Simulation summary

With r²SCAN, we obtain for the (3 1 1) surface of rocksalt silver chloride (outermost layer half a layer of Ag, subsurface Cl) a surface energy of 0.28 J/m². Calculations on the (1 0 0) surface of ordered SrSn0.5Ge0.5 (P21/m) (outermost layer Ge, subsurface Sr) with r²SCAN yield a surface energy of 0.77 J/m². With r²SCAN, we obtain for the (31-4) surface of Ce5C6Br3 (C2/m) (ending in 2 Ce over CeC6Br3) a surface energy of 0.55 J/m². With r²SCAN, we obtain for the (100) surface of FeCo3 (P4/mmm) (ending in half a plane of Co over FeCo) a surface energy of 2.71 J/m². With r²SCAN, we obtain for the (10-10) surface of BiZnF6 (P-31c) (outermost layer ZnF2, subsurface 2 F) a surface energy of 0.43 J/m². With r²SCAN, we obtain for the (1 0 2) surface of lanthanum oxyorthosilicate (P21/c) (outermost layer 2 O, subsurface O) a surface energy of 0.67 J/m². Calculations on the (1 0 0) surface of Ca2Bi2O5 (P-1) (outermost layer Bi, subsurface O) with r²SCAN yield a surface energy of 0.44 J/m². Calculations on the (1 0 0) surface of CaMg2Rh (Pnma) (outermost layer Ca, subsurface Rh) with r²SCAN yield a surface energy of 1.13 J/m². With r²SCAN, we obtain for the (100) surface of cristobalite-type BPO4 (I-4) (ending in half a plane of O over O) a surface energy of 0.81 J/m². With r²SCAN, we obtain for the (10-11) surface of SnTaS2 (P63/mmc) (outermost layer half a layer of Sn, subsurface S) a surface energy of 1.07 J/m². With r²SCAN, we obtain for the (01-12) surface of BaGa2O(BO3)2 (R32) (outermost layer O (out of OB), subsurface B (out of OB) and O) a surface energy of 1.42 J/m². With r²SCAN, we obtain for the (1 1 0) surface of B1 lutetium monoselenide (outermost layer half a layer of LuSe, subsurface LuSe) a surface energy of 0.78 J/m². With r²SCAN, we obtain for the (10-11) surface of Co3Si (P63/mmc) (ending in CoSi over 2 Co) a surface energy of 2.15 J/m². Calculations on the (2 1 0) surface of aluminum nitride (Fm-3m) (outermost layer AlN, subsurface AlN) with r²SCAN yield a surface energy of 2.46 J/m². With r²SCAN, we obtain for the (1 1 -1) surface of barium metasilicate (C2/c) (outermost layer O (out of SiO), subsurface O, Si (out of SiO) and O) a surface energy of 0.63 J/m². With r²SCAN, we obtain for the (0 0 1) surface of scheelite-type strontium molybdate (outermost layer 2 O, subsurface SrMo) a surface energy of 0.52 J/m².